Computed values

YMg2Ga (P4/mmm, #123) | DFT-r2SCAN | mean Bader charge (Y) 1.28 e | mean Bader charge (Mg) 0.55 e | mean Bader charge (Ga) -2.39 e
CdCN2 (R-3m, #166) | DFT-r2SCAN | hole mass (in the ab plane) 1.1 m_e | hole mass (along c) 0.57 m_e
La3Cu4Si4 (Immm) | DFT-r2SCAN | mean Bader charge (La) 1.46 e | mean Bader charge (Cu) -0.24 e | mean Bader charge (Si) -0.86 e
RbCe(SO4)2·H2O (P21/c, #14) | r²SCAN+U | field gradient Vzz (Rb) -4.30 ×10²¹ V/m² | field gradient's asymmetry (Rb) 0.41 | quadrupole coupling size (Rb) 13.9 MHz | highest NQR line (Rb) 7.13 MHz
CaIr6Al12 (R-3m, #166) | DFT-r2SCAN | states at Fermi level with spin-orbit coupling 0.32 per eV per atom | cohesive energy with spin-orbit coupling 5.14 eV/atom
Sr4Mg3Pd2 (C2/m, #12) | DFT-r2SCAN | width of hyperbolic range 0.00 eV | mean interband ε2 from 800 to 2500 nm 34
TaNi9Al2 (P4/mmm, #123) | DFT-r2SCAN | mean Bader charge (Ta) 1.36 e | mean Bader charge (Ni) -0.60 e | mean Bader charge (Al) 2.00 e
La4YSb5 (I4/m) | r²SCAN+rVV10 | absorption of a small sphere in water (400 to 700 nm) 12 μm²/μm³ | absorption of a small sphere in water (700 to 1350 nm) 4.9 μm²/μm³
MgGa2O4 (P4122) | DFT-r2SCAN | electron mass (in the ab plane) 0.31 m_e | electron mass (along c) 0.31 m_e
KLiMnO2 (C2/m) | r²SCAN+U | hole mass (along b) 4.4 m_e | hole mass (at 2° from [10−1]) 11 m_e | hole mass (at 21° from [101]) 44 m_e
Li2SrPbBr6 (R3) | r²SCAN+rVV10 | mean Bader basin volume (Li) 3.9 Å³ | mean Bader basin volume (Sr) 20.3 Å³ | mean Bader basin volume (Pb) 26.3 Å³ | mean Bader basin volume (Br) 38.9 Å³
FeC6O2N6H8 (C2/m, #12) | r²SCAN+rVV10 | mean Bader basin volume (Fe) 9.0 Å³ | mean Bader basin volume (C) 8.4 Å³ | mean Bader basin volume (O) 14.2 Å³ | mean Bader basin volume (N) 18.5 Å³ | mean Bader basin volume (H) 5.4 Å³
HfVSe4 (C2/m) | r²SCAN+rVV10 | plasma frequency 1.88 eV | rms Fermi velocity 3.55 ×10⁵ m/s | resistivity times mean free path 52.8 ×10⁻¹⁶ Ω m² | lowest plasma frequency 1.16 eV | highest plasma frequency 2.21 eV | resistivity times mean free path along best axis 38.9 ×10⁻¹⁶ Ω m²
C24H36N2O6S2 (P-1, #2) | r²SCAN+rVV10 | electron density of states mass 12 m_e | effective density of conduction states at 300 K 1e+21 per cm³ | distance to the next conduction band 1.14 eV | hole mass 17 m_e | hole density of states mass 9.5 m_e | effective density of valence states at 300 K 7.3e+20 per cm³
Cr2UTcO8 (Cmmm, #65) | r²SCAN+U shifted to the HSE06 gap | refractive index at 589 nm (along a) 3.35 | refractive index at 589 nm (along b) 2.94 | refractive index at 589 nm (along c) 3.55
C13H7ClF3NO2S (P-1) | r²SCAN+rVV10 | electron density of states mass 11 m_e | effective density of conduction states at 300 K 9.3e+20 per cm³ | distance to the next conduction band 0.07 eV | hole mass 10 m_e | hole density of states mass 6.0 m_e | effective density of valence states at 300 K 3.7e+20 per cm³